rhombohedral Mg3Nb2O8 (R-3m, rhombohedral)
functional: revM11
theoretical E_g^dir: 12.03 eV

rhombohedral MgCd3SSe3 (R3m, rhombohedral), +2% biaxial strain in the (0001) plane, other dimensions held
functional: DD-RSH-CAM
theoretical E_g^dir: 2.258 eV

tetragonal VPO5 (P4/nmm, tetragonal)
functional: vdW-DF2
theoretical E_g^dir: 1.492 eV

NaAg3ZrSe4 (P-43m)
functional: evGW0@r2SCAN
theoretical E_g^dir: 2.663 eV